r2SCAN+SOC run on WMn2Si (Fm-3m), (110) surface, 4.1 Å film finished: DOS near EF (about ±0.2 eV) = 0.441 states/eV per atom, largest local spin magnetic moment μ_spin = 2.513 μ_B, magnitude of the largest atomic orbital magnetic moment = 0.022 μ_B
r2SCAN run on SrY3In2 (Pmc21), (110) surface, 9.3 Å film (remark: doubtful: it includes the strain energy of another functional's geometry) finished: surface energy = 1.05 J/m2
WC run on monoclinic Nb2RhS6 (C2/m), isolated sheet, 1 layer finished: DOS near EF (about ±0.2 eV) = 0.312 states/eV per atom
r2SCAN run on CrNi2 (I4/mmm) finished: DOS near EF (about ±0.4 eV) = 1.086 states/eV per atom
PBEsol run on Cs2HgF6 (Fm-3m) finished: atomic volume = 20.8 A^3/atom
r2SCAN run on rhombohedral Nb2V3Mo2(0001) surface (R-3m), 12.5 Å film finished: DOS near EF (about ±0.2 eV) = 1.113 states/eV per atom
HSE06+D3(BJ) run on monoclinic ZrTiSe2Te2 (P2/m) finished: DOS near EF (about ±0.2 eV) = 0.120 states/eV per atom
r2SCAN run on orthorhombic W3Mo2Ni(010) surface (Amm2), 9.7 Å film finished: surface energy = 3.29 J/m2